DFT results

## YMnRuSi<sub>2</sub> (space group I-4m2)
DFT (r2SCAN) results
unscreened plasma energy of the conduction electrons: 3.75 eV
minimum unscreened plasma energy over polarizations: 3.56 eV
lowest plasmon energy ħω_pl: 16.92 eV
solar absorptance of an opaque sample: 48 %
T<sub>lum</sub> (film thickness 10 nm): 27 %
bandwidth of hyperbolic dispersion: 0.00 eV

## BaAl<sub>2</sub>Ge<sub>2</sub> (space group I4/mmm)
DFT (r2SCAN) results
unscreened plasma energy of the conduction electrons: 6.30 eV
minimum unscreened plasma energy over polarizations: 1.86 eV
lowest plasmon energy ħω_pl: 12.60 eV
solar absorptance of an opaque sample: 38 %
T<sub>lum</sub> (film thickness 10 nm): 23 %
bandwidth of hyperbolic dispersion: 0.90 eV

## Rh2ZnIn (space group P4/mmm)
DFT (r2SCAN) results
unscreened plasma energy of the conduction electrons: 5.54 eV
lowest plasmon energy ħω_pl: 12.95 eV
−ε<sub>1</sub>/ε<sub>2</sub> at 633 nm: 0.01
solar absorptance of an opaque sample: 43 %
T<sub>lum</sub> (film thickness 10 nm): 25 %
bandwidth of hyperbolic dispersion: 0.00 eV

## Ba<sub>2</sub>PtZn (space group Amm2)
DFT (r2SCAN) results
unscreened plasma energy of the conduction electrons: 3.07 eV
minimum unscreened plasma energy over polarizations: 2.52 eV
lowest plasmon energy ħω_pl: 6.27 eV
−ε<sub>1</sub>/ε<sub>2</sub> at 633 nm: 0.52
solar absorptance of an opaque sample: 48 %
T<sub>lum</sub> (film thickness 10 nm): 45 %

## La2Ir4Ge3Sb (space group P-4m2)
DFT (r2SCAN) results
unscreened plasma energy of the conduction electrons: 3.55 eV
minimum unscreened plasma energy over polarizations: 1.43 eV
lowest plasmon energy ħω_pl: 15.19 eV
solar absorptance of an opaque sample: 47 %
T<sub>lum</sub> (film thickness 10 nm): 29 %
bandwidth of hyperbolic dispersion: 0.20 eV

## Fe<sub>3</sub>Ni (space group P2/m)
DFT (r2SCAN) results
unscreened plasma energy of the conduction electrons: 6.70 eV
minimum unscreened plasma energy over polarizations: 6.39 eV
lowest plasmon energy ħω_pl: 7.06 eV
−ε<sub>1</sub>/ε<sub>2</sub> at 633 nm: 0.29
solar absorptance of an opaque sample: 35 %
T<sub>lum</sub> (film thickness 10 nm): 24 %

## RbMnTe2 (space group I-4m2)
r²SCAN+rVV10 results
unscreened plasma energy of the conduction electrons: 2.27 eV
minimum unscreened plasma energy over polarizations: 1.59 eV
lowest plasmon energy ħω_pl: 1.43 eV
width of the transparency window above the plasmon: 0.98 eV
solar absorptance of an opaque sample: 72 %
T<sub>lum</sub> (film thickness 10 nm): 91 %

## TaRh2Pt3 (space group Fddd)
DFT (r2SCAN) results
unscreened plasma energy of the conduction electrons: 3.52 eV
minimum unscreened plasma energy over polarizations: 2.96 eV
−ε<sub>1</sub>/ε<sub>2</sub> at 633 nm: 0.34
solar absorptance of an opaque sample: 31 %
T<sub>lum</sub> (film thickness 10 nm): 17 %
bandwidth of hyperbolic dispersion: 0.00 eV

## Y2Pd3ZnGe4 (space group P-4m2)
DFT (r2SCAN) results
unscreened plasma energy of the conduction electrons: 4.59 eV
minimum unscreened plasma energy over polarizations: 3.95 eV
lowest plasmon energy ħω_pl: 14.98 eV
−ε<sub>1</sub>/ε<sub>2</sub> at 633 nm: 0.11
solar absorptance of an opaque sample: 42 %
T<sub>lum</sub> (film thickness 10 nm): 31 %

## Hf<sub>2</sub>CN (space group P4/mmm)
DFT (r2SCAN) results
unscreened plasma energy of the conduction electrons: 6.61 eV
minimum unscreened plasma energy over polarizations: 6.47 eV
lowest plasmon energy ħω_pl: 22.28 eV
−ε<sub>1</sub>/ε<sub>2</sub> at 633 nm: 1.0
solar absorptance of an opaque sample: 37 %
T<sub>lum</sub> (film thickness 10 nm): 66 %

## LaYAg<sub>4</sub> (space group Cmmm)
DFT (r2SCAN) results
unscreened plasma energy of the conduction electrons: 3.86 eV
minimum unscreened plasma energy over polarizations: 3.60 eV
lowest plasmon energy ħω_pl: 10.28 eV
−ε<sub>1</sub>/ε<sub>2</sub> at 633 nm: 0.03
solar absorptance of an opaque sample: 45 %
T<sub>lum</sub> (film thickness 10 nm): 26 %

## TaPd<sub>3</sub>Au<sub>2</sub> (space group Cmmm)
DFT (r2SCAN) results
unscreened plasma energy of the conduction electrons: 3.25 eV
minimum unscreened plasma energy over polarizations: 2.40 eV
lowest plasmon energy ħω_pl: 21.35 eV
solar absorptance of an opaque sample: 41 %
T<sub>lum</sub> (film thickness 10 nm): 17 %
bandwidth of hyperbolic dispersion: 0.00 eV

## Co2NdP2 (space group I4/mmm)
DFT (r2SCAN) results
unscreened plasma energy of the conduction electrons: 4.33 eV
minimum unscreened plasma energy over polarizations: 3.94 eV
lowest plasmon energy ħω_pl: 17.76 eV
solar absorptance of an opaque sample: 48 %
T<sub>lum</sub> (film thickness 10 nm): 34 %
bandwidth of hyperbolic dispersion: 0.00 eV

## CaScAl<sub>4</sub> (space group F-43m)
DFT (r2SCAN) results
unscreened plasma energy of the conduction electrons: 4.52 eV
lowest plasmon energy ħω_pl: 14.11 eV
solar absorptance of an opaque sample: 39 %
T<sub>lum</sub> (film thickness 10 nm): 14 %
average interband ε₂ between 800 and 2500 nm: 33

## ZrNbSe<sub>4</sub> (space group P2/m)
r²SCAN+rVV10 results
unscreened plasma energy of the conduction electrons: 3.20 eV
minimum unscreened plasma energy over polarizations: 1.15 eV
lowest plasmon energy ħω_pl: 19.71 eV
solar absorptance of an opaque sample: 62 %
T<sub>lum</sub> (film thickness 10 nm): 51 %
bandwidth of hyperbolic dispersion: 0.35 eV

## Y6SbAs3Se2 (space group C2/m)
r²SCAN+rVV10 results
unscreened plasma energy of the conduction electrons: 4.09 eV
minimum unscreened plasma energy over polarizations: 3.93 eV
lowest plasmon energy ħω_pl: 16.38 eV
solar absorptance of an opaque sample: 62 %
T<sub>lum</sub> (film thickness 10 nm): 57 %
bandwidth of hyperbolic dispersion: 0.00 eV

## ScTiGe (space group I4/mmm)
DFT (r2SCAN) results
unscreened plasma energy of the conduction electrons: 2.84 eV
minimum unscreened plasma energy over polarizations: 2.39 eV
lowest plasmon energy ħω_pl: 16.17 eV
solar absorptance of an opaque sample: 51 %
T<sub>lum</sub> (film thickness 10 nm): 24 %
bandwidth of hyperbolic dispersion: 0.00 eV

## Pt8Zn2Al (space group C2/m)
DFT (r2SCAN) results
unscreened plasma energy of the conduction electrons: 3.50 eV
minimum unscreened plasma energy over polarizations: 3.31 eV
−ε<sub>1</sub>/ε<sub>2</sub> at 633 nm: 0.31
solar absorptance of an opaque sample: 34 %
T<sub>lum</sub> (film thickness 10 nm): 18 %
bandwidth of hyperbolic dispersion: 0.00 eV

## MoRh2Pt6 (space group P42/mnm)
DFT (r2SCAN) results
unscreened plasma energy of the conduction electrons: 4.73 eV
minimum unscreened plasma energy over polarizations: 4.49 eV
−ε<sub>1</sub>/ε<sub>2</sub> at 633 nm: 0.66
solar absorptance of an opaque sample: 24 %
T<sub>lum</sub> (film thickness 10 nm): 10 %
bandwidth of hyperbolic dispersion: 0.00 eV

## Y6MgS8 (space group Fm-3m)
DFT (r2SCAN) results
unscreened plasma energy of the conduction electrons: 4.79 eV
lowest plasmon energy ħω_pl: 2.25 eV
width of the transparency window above the plasmon: 0.00 eV
−ε<sub>1</sub>/ε<sub>2</sub> at 633 nm: 0.85
solar absorptance of an opaque sample: 49 %
T<sub>lum</sub> (film thickness 10 nm): 85 %

## Hf<sub>2</sub>TiZn<sub>3</sub> (space group P4/mmm)
DFT (r2SCAN) results
unscreened plasma energy of the conduction electrons: 2.20 eV
minimum unscreened plasma energy over polarizations: 2.08 eV
lowest plasmon energy ħω_pl: 15.87 eV
solar absorptance of an opaque sample: 44 %
T<sub>lum</sub> (film thickness 10 nm): 21 %
bandwidth of hyperbolic dispersion: 0.00 eV

## Hf<sub>4</sub>GeAs (space group P4/mcc)
DFT (r2SCAN) results
unscreened plasma energy of the conduction electrons: 3.86 eV
minimum unscreened plasma energy over polarizations: 2.30 eV
lowest plasmon energy ħω_pl: 18.81 eV
solar absorptance of an opaque sample: 46 %
T<sub>lum</sub> (film thickness 10 nm): 24 %
bandwidth of hyperbolic dispersion: 0.00 eV

## MgRhCuGa (space group F-43m)
DFT (r2SCAN) results
unscreened plasma energy of the conduction electrons: 7.24 eV
lowest plasmon energy ħω_pl: 15.73 eV
−ε<sub>1</sub>/ε<sub>2</sub> at 633 nm: 0.71
solar absorptance of an opaque sample: 31 %
T<sub>lum</sub> (film thickness 10 nm): 47 %
average interband ε₂ between 800 and 2500 nm: 15

## Zr<sub>2</sub>TiNiIr<sub>2</sub>Al<sub>3</sub> (space group Amm2)
DFT (r2SCAN) results
unscreened plasma energy of the conduction electrons: 1.86 eV
minimum unscreened plasma energy over polarizations: 0.88 eV
lowest plasmon energy ħω_pl: 16.95 eV
solar absorptance of an opaque sample: 43 %
T<sub>lum</sub> (film thickness 10 nm): 20 %
bandwidth of hyperbolic dispersion: 0.00 eV